Calculated properties

crystal	space group	functional	formation energy [eV per atom]
orthorhombic Cs₂ZnPb	Cmcm	HSE06	-0.2